Calculated properties

tetragonal LaFeNb2O7Br (P4/mmm) / DFT-r2SCAN / magnetic moment: 0.3 μB per atom
tetragonal strontium hafnium nickel oxide Sr2HfNiO6 (P4/mmm), P4/mmm ordering, 33% unlike pairs / DFT-r2SCAN (remark: doubtful) / magnetic moment: 0.0 μB per atom